{"formula": "SiC", "sg": "P63mc, No. 186", "case": "O substituting for C at the (0001) triple Shockley-type stacking fault, (5,3) in Zhdanov notation,, 4H polytype, Zhdanov notation read towards the Si face, charge state 0", "xc": "HSE06 on r2SCAN geometries (VASP)", "remark": "not checked against measurements; a lower structure may be missing", "segregation energy E_seg from a cubic site in the bulk to the site nearest the stacking-fault plane (negative values indicate attraction) [eV]": -0.015, "E_seg at the lowest-energy site near the fault (referenced to the cubic site in the bulk, negative means bound) [eV]": -0.298}
{"formula": "Ti", "sg": "P63/mmc, No. 194", "case": "Fe substituting for Ti at the unstable stacking fault for 1/3[-12-10] slip on (10-10)", "xc": "PBEsol on r2SCAN geometries", "remark": "not checked against measurements; this method finds another magnetic state", "E_seg at the site nearest the fault plane, negative for binding [eV]": -0.062, "E_seg at the most stable site near the fault, negative for binding [eV]": -0.323}
{"formula": "Pt", "sg": "Fm-3m, No. 225", "case": "Mo_Pt at the (111) CTB", "xc": "DFT (r2SCAN)", "remark": "not checked against measurements; the reference site may not be converged", "E_seg at the site nearest the fault plane, negative for binding [eV]": -0.065}
{"formula": "Pd in place of one Ni atom 1.4 Å below the Al-terminated NiAl(100) surface", "xc": "BEEF-vdW on rescaled rev-vdW-DF2 geometries", "remark": "the same calculation in rev-vdW-DF2 missed its lab check on pure metals", "ΔE_seg (this site minus the equivalent site at 4.3 Å depth) [eV]": -0.03}
{"formula": "Os", "sg": "P63/mmc, No. 194", "case": "Ca substituting for Os at the I2 intrinsic stacking fault on (0001)", "xc": "RPBE on r2SCAN geometries", "remark": "not checked against measurements; the reference site may not be converged", "E_seg at the site nearest the fault plane, negative for binding [eV]": -1.129}